Calculated properties

ordered Ge0.5Si0.5O2 (P21/c); PBE+D3(BJ); calculated band gap 3.03 eV
ordered Sn0.5Ge0.5 (Cm); r2SCAN; calculated band gap 0.00 eV